First-principles data

Task: estimate the RPBE result for a (101̄1) slab of CaEu₂Ag₂ (R3̄) (remark: on (10−11), nearest to Eu).
Answer: RPBE energy barrier for N₂ dissociation from the molecularly adsorbed state 1.44 eV and ETS for N₂ dissociation in RPBE 0.28 eV